Simulation summary

Calculations on rhenium solute at the Σ3[1-10](111) symmetrical tilt grain boundary in body-centered cubic molybdenum (one impurity atom per 0.69 nm²) with DFT-PBEsol (remark: the same calculation in r2SCAN missed its lab check) yield a minimum segregation energy over all sites, relative to a substitutional site in bulk Mo (negative if bound) of -0.46 eV.